{"formula": "amorphous Ge37As22Te30S11", "xc": "r²SCAN+rVV10", "remark": "a learned potential made the glass", "density [g/cm^3]": 4.991, "tensile modulus [GPa]": 30.6, "CN_avg": 2.96, "average nearest-neighbor bond length [angstrom]": 2.539, "E_form [eV atom⁻¹]": 0.0262}
{"formula": "melt-quenched amorphous AlSiON (30.2 at.% Al, 12.9 at.% Si, 28.4 at.% O and 28.4 at.% N)", "xc": "r²SCAN+rVV10", "remark": "a learned potential made the glass", "density [g/cm^3]": 3.038, "tensile modulus [GPa]": 191, "mean coordination of the cations": 4.20, "average nearest-neighbor bond length [angstrom]": 1.809, "E_form [eV atom⁻¹]": -2.13}
{"formula": "melt-quenched amorphous gallium germanium tungsten indium oxide (Ge/(Ga+Ge+W+In) = 0.3, W/(Ga+Ge+W+In) = 0.2, In/(Ga+Ge+W+In) = 0.08)", "xc": "r²SCAN+rVV10", "remark": "a learned potential made the glass", "density [g/cm^3]": 4.923, "tensile modulus [GPa]": 58.4, "mean coordination of the cations": 4.59, "average nearest-neighbor bond length [angstrom]": 1.869, "E_form [eV atom⁻¹]": -1.93}
{"formula": "amorphous Si oxynitride with 23% N", "xc": "r²SCAN+rVV10", "remark": "a learned potential made the glass", "density [g/cm^3]": 2.485, "tensile modulus [GPa]": 107, "mean coordination of the cations": 3.98, "average nearest-neighbor bond length [angstrom]": 1.657, "E_form [eV atom⁻¹]": -2.43}
{"formula": "a-Fe-P-C (14 at.% P and 6 at.% C, balance Fe)", "xc": "DFT (r2SCAN)", "remark": "a learned potential made the glass", "density [g/cm^3]": 7.142, "CN_avg": 12.0, "average nearest-neighbor bond length [angstrom]": 2.543, "E_form [eV atom⁻¹]": 0.0139}
{"formula": "melt-quenched amorphous bismuth niobium zirconium tellurium oxide (Nb/(Bi+Nb+Zr+Te) = 0.15, Te/(Bi+Nb+Zr+Te) = 0.09, Zr/(Bi+Nb+Zr+Te) = 0.06)", "xc": "r²SCAN+rVV10", "remark": "a learned potential made the glass", "density [g/cm^3]": 7.588, "tensile modulus [GPa]": 53.3, "mean coordination of the cations": 5.31, "average nearest-neighbor bond length [angstrom]": 2.216, "E_form [eV atom⁻¹]": -1.76}
{"formula": "amorphous Hf88Al12 oxynitride with 50% N", "xc": "r²SCAN+rVV10", "remark": "a learned potential made the glass", "density [g/cm^3]": 9.488, "tensile modulus [GPa]": 171, "mean coordination of the cations": 5.65, "average nearest-neighbor bond length [angstrom]": 2.106, "E_form [eV atom⁻¹]": -2.64}
{"formula": "a-Ni-B-Ta (33 at.% B and 17 at.% Ta, balance Ni)", "xc": "DFT (r2SCAN)", "remark": "a learned potential made the glass", "density [g/cm^3]": 10.37, "CN_avg": 11.4, "average nearest-neighbor bond length [angstrom]": 2.414, "E_form [eV atom⁻¹]": -0.240}